At the PBEsol level, Sc8PdCu2 [C2/m] shows a density of states within about 0.4 eV of the Fermi level of 0.984 states/eV per atom.

According to BLYP, Zn incorporated on the Nb sublattice in Ir3 Nb1 [Pm-3m] (sublattice concentration 1/8) has a density of states within about 0.4 eV of the Fermi level of 0.561 states/eV per atom.

According to r2SCAN+rVV10, Ag substituting for Mn (12-fold site) in antiperovskite Mn4N [Pm-3m] (1 in 32) has a density of states within about 0.4 eV of the Fermi level of 0.727 states/eV per atom, a spin polarisation near the Fermi level of -45.33 %, a net spin moment of the cell of 108 μB and a largest spin moment on one atom of 4.017 μB.

According to LDA, Ni4 Ti3 [R-3] has a density of states within about 0.4 eV of the Fermi level of 0.937 states/eV per atom.

At the HSEsol level, a neutral Se-on-Pd antisite in Cu2 Pd1 Se4 [Imma] (28-atom host supercell) shows a density of states within about 0.4 eV of the Fermi level of 0.471 states/eV per atom.

According to r2SCAN+SOC, the neutral Al self-interstitial in Al6 Ba1 Pt4 [P-6m2] (33-atom host supercell) has a density of states within about 0.4 eV of the Fermi level of 0.318 states/eV per atom.

According to r2SCAN+rVV10, Si substituting for Sn in ScPdCuSn [F-43m] (1 in 8) has a density of states within about 0.4 eV of the Fermi level of 0.329 states/eV per atom.

At the r2SCAN+rVV10 level, Zn incorporated on the Al sublattice in Al2 C1 Mo3 [P4132] (sublattice concentration 1/16) (remark: doubtful: the cells may differ in a second way, such as a distortion that only some of them made, so their differences needn't come from the stated change) shows a density of states within about 0.4 eV of the Fermi level of 0.592 states/eV per atom.

At the HSE06 level, Cl incorporated on the Se sublattice (site 2 of 2) in Ir1 La4 S1 Se2 [P2/m] (sublattice concentration 1/8) shows a density of states within about 0.4 eV of the Fermi level of 0.493 states/eV per atom.

According to HSE06, a neutral Sn monovacancy (site 3 of 4) in ordered Sn0.4Si0.1Ge0.5 [Cm] (30-atom host supercell) has a density of states within about 0.4 eV of the Fermi level of 0.168 states/eV per atom.

According to TM, B6 Hf1 Zr2 [P6/mmm] has a density of states within about 0.4 eV of the Fermi level of 0.098 states/eV per atom.

At the r²SCAN level, the neutral Pd self-interstitial in Au1 Ba6 Pd2 Rh1 [R3] (30-atom host supercell) shows a density of states within about 0.4 eV of the Fermi level of 0.542 states/eV per atom.